Computed values

[HSE06 hybrid DFT] low quartz (SiO2), complex of a sulfur atom occupying an oxygen lattice site and an oxygen interstitial, charge +1, spin 1/2, about C1 symmetry, nucleus: Si with 4 O at 1.58 to 1.69 Å, 2.82 Å from the atom with the most spin (remark: the isotropic part lacks core polarization): eigenvalue of A(²⁹Si) closest to zero = 2.05 MHz, middle principal silicon-29 HFC value by magnitude = 4.87 MHz, ²⁹Si A-tensor eigenvalue of greatest magnitude = 5.02 MHz
[HSE06 hybrid DFT] 4H-SiC, complex of antisite silicon on the carbon sublattice and a vanadium atom occupying a silicon lattice site, 4H polytype, charge -1, spin 1, on the quasi-cubic site of C and the quasi-cubic site of Si, about C3v symmetry, nucleus: Si with 4 C at 1.83 to 1.94 Å and 1 V at 2.64 Å, 2.64 Å from the atom with the most spin, mean of 3 alike (remark: the isotropic part lacks core polarization): eigenvalue of A(²⁹Si) closest to zero = -8.09 MHz, middle principal silicon-29 HFC value by magnitude = -8.51 MHz, ²⁹Si A-tensor eigenvalue of greatest magnitude = -9.49 MHz
[HSE06 hybrid DFT] Si2N2O [Cmc2_1], complex of a carbon atom occupying a nitrogen lattice site and a carbon atom occupying a nitrogen lattice site, charge 0, spin 1, about C1 symmetry, nucleus: Si with 1 O at 1.63 Å, 2 N at 1.72 to 1.73 Å and 1 C at 1.81 Å, 1.81 Å from the atom with the most spin (remark: the isotropic part lacks core polarization): eigenvalue of A(²⁹Si) closest to zero = 16.0 MHz, middle principal silicon-29 HFC value by magnitude = 16.9 MHz, ²⁹Si A-tensor eigenvalue of greatest magnitude = 18.3 MHz
[HSE06 hybrid DFT] diamond cubic Si [Fd-3m], interstitial Cu, charge 0, spin 1/2, about Td symmetry, nucleus: Si with 4 Si at 2.36 Å, 4.69 Å from the atom with the most spin, mean of 4 alike (remark: probably depends on the cell's size; the isotropic part lacks core polarization): eigenvalue of A(²⁹Si) closest to zero = -25.4 MHz, middle principal silicon-29 HFC value by magnitude = -25.4 MHz, ²⁹Si A-tensor eigenvalue of greatest magnitude = -26.4 MHz
[HSE06 hybrid DFT] beta-Si3N4, complex of a carbon atom occupying a nitrogen lattice site and a magnesium atom occupying a silicon lattice site, charge 0, spin 1/2, on the N site with 3 Si at a mean 1.73 Å, about C1 symmetry, nucleus: Si with 4 N at 1.63 to 1.99 Å, 2.9 Å from the atom with the most spin (remark: the isotropic part lacks core polarization): eigenvalue of A(²⁹Si) closest to zero = -26.1 MHz, middle principal silicon-29 HFC value by magnitude = -27.0 MHz, ²⁹Si A-tensor eigenvalue of greatest magnitude = -38.7 MHz